AuNTi3 (#63) was studied in r²SCAN, where its V/N equals 14.1 Å^3/atom.

Within r²SCAN, AuFe2Pt8 (#12) is found to have a V/N of 15.1 Å^3/atom.